Simulation summary

Task: estimate the evGW0@r²SCAN result for tetragonal FeO4 (I-42m).
Answer: calculated VBM–CBM gap 4.0 eV

Q: What does GGA-PBEsol give for tetragonal GePb4C4Sn (I-4)?
A: The elastic stiffness coefficient c44 is 67.05 GPa, the Poisson's ratio (Voigt–Reuss–Hill average) is 0.248, the longitudinal sound speed in the polycrystalline material is 4.132 km s⁻¹, the polycrystalline transverse sound velocity is 2.390 km s⁻¹ and the Debye temperature derived from elastic moduli is 291.5 K.